DFT results

formula; space group; theory; ΔH_f [eV/atom]
InMg₈Zn₂; Immm; r2SCAN; -0.05
CsGdHgS₃; Cmcm; r2SCAN+rVV10; -1.51
CuZn11Mo12O48; P1; r2SCAN+U; -1.86
MgZn2Cr3O8; R-3m; r2SCAN+U; -2.27